Calculations on rhombohedral Ni3Pb2S2 [R-3m] ((0001) plane strained biaxially by +3%) with WC yield a theoretical band gap of 0.00 eV.
Calculations on Al2CO [R3m] with PBE+D3(BJ) yield a theoretical band gap of 0.00 eV.
Calculations on orthorhombic KBiHf2O6 [Amm2] (at p = 15 GPa) with r2SCAN yield a mean electron mass of 1.03 electron masses.
With PBEsol, we obtain for orthorhombic IrPdSi2 [Pmn21] a density of states within about 0.2 eV of the Fermi level of 0.180 states/eV per atom.